compound; space group; case; method; result
Ti3Ru; Fm-3m; (110) face, 6.6 Å thick film; PBEsol+DMFT; "largest lasting magnetic moment of any d shell in the paramagnetic regime 0.806 Bohr magnetons; max. instantaneous d moment 1.837 Bohr magnetons; quasiparticle mass enhancement 1/Z 1.453"
Cr2Pt6B; Fm-3m; (111) face, 18.4 Å thick film; PBEsol+DMFT; "largest lasting magnetic moment of any d shell in the paramagnetic regime 4.313 Bohr magnetons; max. instantaneous d moment 4.406 Bohr magnetons"
ZrCoSi; Pnma; (010) face, 7.6 Å thick film; PBEsol+DMFT; "largest lasting magnetic moment of any d shell in the paramagnetic regime 0.288 Bohr magnetons; max. instantaneous d moment 1.450 Bohr magnetons; quasiparticle mass enhancement 1/Z 1.248"
Mn2CoAl; F-43m; Cu(Co), 25% Cu doping; PBEsol+DMFT; "largest lasting magnetic moment of any d shell in the paramagnetic regime 3.335 Bohr magnetons; max. instantaneous d moment 3.545 Bohr magnetons"